Q: What does DFT (LDA) give for trigonal Cs3As5O9 [P31m] (remark: doubtful: it includes the strain energy of another functional's geometry)?
A: The formation energy is -1.51 eV/atom.

Q: What does DFT-PBE give for C14 Zn2Ti [P63/mmc] (remark: doubtful: it includes the strain energy of another functional's geometry)?
A: The formation energy is -0.15 eV/atom.

Task: estimate the MACE-MPA-0 (machine-learned potential) result for tetragonal GaBa2SbO6 [P4/mmm].
Answer: formation energy -2.28 eV/atom

Q: What does DFT-PBE give for tetragonal FePr2BaTe5 [I4/mcm]?
A: The formation energy is -1.38 eV/atom.

Q: What does revTPSS give for trigonal Sn2NiAg [P-3m1] (remark: doubtful: it includes the strain energy of another functional's geometry)?
A: The formation energy is -0.15 eV/atom.

Task: estimate the DFT-PBEsol result for orthorhombic PNbSe4 [Cmmm].
Answer: formation energy -0.18 eV/atom

Q: What does DFT-PBE give for trigonal SnGe5 [P3m1]?
A: The formation energy is 0.04 eV/atom.

Task: estimate the DFT (LDA) result for rhombohedral Sc2SeTe2 [R-3m].
Answer: formation energy -1.41 eV/atom

Task: estimate the MACE-MPA-0 (machine-learned potential) result for tetragonal Sn2AlGaMn2 [P4mm].
Answer: formation energy -0.08 eV/atom

Task: estimate the DFT (r2SCAN) result for orthorhombic MoZr2N3 [Immm] (remark: doubtful: it includes the strain energy of another functional's geometry).
Answer: formation energy -1.38 eV/atom

Task: estimate the DFT-PBEsol result for SnGeSSe [Pmc21].
Answer: formation energy -0.37 eV/atom

Q: What does r2SCAN+rVV10 give for tetragonal AlScAs2 [P4/mmm]?
A: The formation energy is -0.86 eV/atom.

Q: What does rev-vdW-DF2 give for trigonal SiC [P3m1]?
A: The formation energy is 0.47 eV/atom.
As measured, SiC (cubic, beta, F-43m) has a formation enthalpy of -65.3 kJ/mol, or -0.338 eV/atom (298.15 K).

Task: estimate the SCAN result for Pb8SSe4Te3 [Pm] (remark: doubtful: it includes the strain energy of another functional's geometry).
Answer: formation energy -0.48 eV/atom

Q: What does DFT-PBE give for orthorhombic VTi2NbO8 [Cmm2]?
A: The formation energy is -2.77 eV/atom.

Task: estimate the optB88-vdW result for rhombohedral PbCo3MnGe3 [R3] (remark: doubtful: it includes the strain energy of another functional's geometry).
Answer: formation energy 0.12 eV/atom

Q: What does DFT-PBEsol give for Ge2SbInTe5 [P3m1] (remark: doubtful: it includes the strain energy of another functional's geometry)?
A: The formation energy is -0.16 eV/atom.

Q: What does DFT-PBE give for tetragonal Sn2Pb2Se2TeS [P4/mmm]?
A: The formation energy is -0.43 eV/atom.

Q: What does vdW-DF-C09 give for orthorhombic TiHfN2 [Pmmn]?
A: The formation energy is -2.17 eV/atom.

Task: estimate the DFT (LDA) result for tetragonal ScYN2 [P4/mmm].
Answer: formation energy -2.20 eV/atom

Task: estimate the SevenNet-0 (machine-learned potential) result for orthorhombic AlBiPAs [Pmm2].
Answer: formation energy -0.17 eV/atom

Task: estimate the PET-OMAD-S+D3(BJ) (machine-learned potential) result for rhombohedral In2NCl [R3m].
Answer: formation energy -0.17 eV/atom

Q: What does RPBE give for monoclinic Ti2ZrHf3N6 [Pm] (remark: doubtful: it includes the strain energy of another functional's geometry)?
A: The formation energy is -1.75 eV/atom.

Task: estimate the r2SCAN+rVV10 result for orthorhombic NbTaSc2O8 [Immm] (remark: doubtful: it includes the strain energy of another functional's geometry).
Answer: formation energy -3.40 eV/atom